{"formula": "hafnium zirconium oxide HfZrO₄", "sg": "Pc", "case": "S_O, polar o-phase, alternating Hf/Zr (001) layers, q = -1, 3-coordinate O site, defect point group C1", "xc": "DFT-r2SCAN", "average distance between the defect S atom and 2 neighboring Zr atoms [Å]": 2.388, "net integrated spin magnetization [μB]": 1}
{"formula": "HfO2", "sg": "Pca21", "case": "Ta on Hf's site next to interstitial H, in its lowest form at each charge", "xc": "DFT-r2SCAN", "remark": "the supercell may bias an open shell's anisotropy; not checked against measurements", "sensitivity of the defect formation energy to biaxial tensile strain in the (001) plane, charge state -1, electron chemical potential at the VBM [meV/%]": 47, "dE_f/dε (uniaxial stress ∥ [100], tensile ε > 0, q = -1, E_F = E_VBM) [meV/%]": 38}
{"formula": "otherwise H-covered Ge(001) with a (2×1) reconstruction", "case": "reaction In(CH3)3(g) → In(CH3)2* + CH3* (dissociative adsorption) at the two atoms of one dimer (bare Ge and bare Ge), 2.56 nm² surface cell", "xc": "HSE06-D3(BJ)//r2SCAN+rVV10 with a ωB97M-V cluster correction", "remark": "not checked against measurements", "ΔE_ads before reaction (negative if bound) [eV]": -0.85, "reaction energy relative to the separated reactants [eV]": -2.63}
{"formula": "amorphous In-Ga-Zn-O (In:Ga:Zn = 1:3:2)", "case": "H atom (neighbours Ga at 1.60 Å (which has 3 O), In at 2.00 Å (4 O); nearest O at 2.51 and 2.65 Å) at an O vacancy holding one H (charge -1; as H on metal; the missing O was bonded to 2 In, 1 Ga and 1 Zn; nearest metals Ga at 2.1 Å, In at 2.2 Å, Zn at 2.2 Å, In at 2.4 Å and Zn at 3.2 Å)", "xc": "HSE06 on r2SCAN geometries", "remark": "such values missed their lab check, which had only other elements; a learned potential made the glass; it may ionize in a larger cell; metals trap two of the electrons, and in HSE06 such forms are almost never as stable as charge +1", "NQCC C_Q for ²H [MHz]": 0.086, "electric-field-gradient (EFG) asymmetry η": 0.14}